Simulation summary

Crystal, Symmetry, System, Functional, Remark, Vacuum work function [eV]
Hf2CrN3, "Immm, No. 71", "(0 0 1)-oriented surface, thickness t = 9.2 Å", HSEsol, -, 3.77
Sc5SeS5, "C2/m, No. 12", "(1 0 0)-oriented surface, thickness t = 10.9 Å", r²SCAN, -, 3.40
TaV2Si6, "C222, No. 21", "(0 0 1)-oriented surface, thickness t = 19.2 Å", HSE06, -, 4.29
Mn4GeS8, -, "(001) slab, ~14 Å thick, indexed on the ordered crystal's axes, outermost S replaced by Se", r²SCAN, doubtful, 4.62
SrPt2In3, "Cmcm, No. 63", "(1 1 0)-oriented surface, thickness t = 6.7 Å", GGA-PBEsol, -, 2.40
LaPd5Al2, I4/mmm, "(100) surface, 4.2 Å film", GGA-PBEsol, -, 3.93
CoAuSn6, R-3, "(11-20) surface, 12.6 Å film", HSEsol, -, 4.24
CrGe, -, "(10-10) slab, ~12 Å thick, outermost Ge replaced by Sn", r²SCAN, doubtful, 4.25
NbRhCuIn, F-43m, "(110) surface, 4.4 Å film", r2SCAN+rVV10, -, 4.38
Ta4WC5, C2/m, "(100) surface, 9.0 Å film", GGA-PBEsol, -, 4.31
Sc3CoZn2, "P4/mmm, No. 123", "(1 1 0)-oriented surface, thickness t = 6.8 Å", BEEF-vdW, -, 3.83
Sc3AgIn2, "P-3m1, No. 164", "(10-10)-oriented surface, thickness t = 12.8 Å", HSE06, -, 3.58
Co2Ga2Sn, "P-3m1, No. 164", "(0001)-oriented surface, thickness t = 4.9 Å", mBEEF, -, 4.93
BaSr4Ca, P4/mmm, "(110) surface, 13.3 Å film", r²SCAN, "doubtful: the cells may differ in a second way, such as a distortion that only some of them made, so their differences needn't come from the stated change", 2.57
Pt6Ga8Si, "R-3, No. 148", "(10-11)-oriented surface, thickness t = 11.7 Å", GGA-PBEsol, -, 4.70
Sc2ZrPd3, "P4/mmm, No. 123", "(1 1 0)-oriented surface, thickness t = 4.6 Å", HSE06, -, 3.47